Calculated properties

* wurtzite GaN, nitrogen antisite on the gallium site (N_Ga), charge +3, spin 1/2, about Cs symmetry, nucleus: Ga with 4 N at 1.93 to 1.97 Å, 4.96 Å from the atom with the most spin: PBEsol on HSE06 geometries nuclear quadrupole coupling constant (NQCC) of gallium-69 11.3 MHz, net spin within the atom's Voronoi cell 0.001 electrons
* beta-Ga2O3 (C2/m, monoclinic), nitrogen–vacancy defect pair (N_O–V_Ga), charge -1, spin 1/2, on the Ga site with 4 O at a mean 1.84 Å and the O site with 3 Ga at a mean 1.87 Å, about C1 symmetry, nucleus: Ga with 6 O at 1.93 to 2.05 Å, 2.9 Å from the atom with the most spin: HSE06 hybrid DFT (remark: this charge is never the stable one) nuclear quadrupole coupling constant (NQCC) of gallium-69 -7.24 MHz, nuclear quadrupole coupling asymmetry η 0.65, net spin within the atom's Voronoi cell 0.004 electrons, local s-channel spin population (PAW-sphere projection) 0.001 electrons, p-projected spin magnetization within the atom's PAW sphere 0.001 electrons, d-orbital spin population in the atom's PAW sphere 0.002 electrons
* InGaZnO4 (P2/m, monoclinic), lithium–silicon defect pair (Li_Zn–Si_Ga), Ga and Zn ordered in rows, charge +1, spin 1/2, about C1 symmetry, nucleus: Ga with 5 O at 1.87 to 2.08 Å, 1.92 Å from the atom with the most spin: DD-PBE0 on HSE06 geometries nuclear quadrupole coupling constant (NQCC) of gallium-69 13.8 MHz, net spin within the atom's Voronoi cell -0.011 electrons
* 4H-SiC (P6_3mc, hexagonal), gallium substituting for silicon (Ga_Si), 4H polytype, charge 0, spin 1/2, on the hexagonal site of Si, about C1 symmetry, nucleus: Ga with 4 C at 1.98 to 2.06 Å, part of the defect, 2.06 Å from the atom with the most spin: PBEsol on HSE06 geometries nuclear quadrupole coupling constant (NQCC) of gallium-69 20.0 MHz, net spin within the atom's Voronoi cell 0.020 electrons
* alpha-quartz SiO2 (P3_221, trigonal), gallium–nitrogen defect pair (Ga_Si–N_O), charge 0, spin 1, about C1 symmetry, nucleus: Ga with 3 O at 1.76 to 1.77 Å and 1 N at 2.00 Å, part of the defect, 2.0 Å from the atom with the most spin: HSE06 hybrid DFT nuclear quadrupole coupling constant (NQCC) of gallium-69 52.4 MHz, nuclear quadrupole coupling asymmetry η 0.16, net spin within the atom's Voronoi cell -0.001 electrons, local s-channel spin population (PAW-sphere projection) -0.006 electrons, p-projected spin magnetization within the atom's PAW sphere -0.011 electrons, d-orbital spin population in the atom's PAW sphere 0.008 electrons